Simulation summary

At the r2SCAN level, a Hᵢ center in WC-type NV shows a change in the cell's net magnetic moment due to a single hydrogen interstitial of 0.00 Bohr magnetons. According to MS2, a Hᵢ center in orthorhombic BBaPd₄ [Pnma, #62] has a change in the cell's net magnetic moment due to a single hydrogen interstitial of 0.00 Bohr magnetons. At the r2SCAN level, a Hᵢ center in orthorhombic BaMg₅Tl₂ [Immm, #71] shows a change in the cell's net magnetic moment due to a single hydrogen interstitial of 0.00 Bohr magnetons. At the r2SCAN level, a Hᵢ center in trigonal C₃Hf₂Mo [P3̄m1, #164] shows a change in the cell's net magnetic moment due to a single hydrogen interstitial of 0.00 Bohr magnetons. According to r2SCAN, a Hᵢ center in trigonal C₃Hf₂Ti [P3̄m1, #164] has a change in the cell's net magnetic moment due to a single hydrogen interstitial of 0.00 Bohr magnetons and an E_bind (single H interstitial) of -0.517 eV.